DFT results

Calculations on cubic InSc2Li (#225) with r2SCAN meta-GGA yield a volumetric mass density of 4.07 g/cm3, a formation energy with respect to competing phases of 48 meV atom⁻¹, an energy of cohesion of 3.32 eV per atom and a Fermi-level density of states of 0.80 per eV per atom.
With r2SCAN meta-GGA, we obtain for hexagonal Sn2Ca (#186) a volumetric mass density of 4.98 g/cm3, a formation energy with respect to competing phases of 21 meV atom⁻¹, an energy of cohesion of 3.40 eV per atom and a Fermi-level density of states of 0.08 per eV per atom.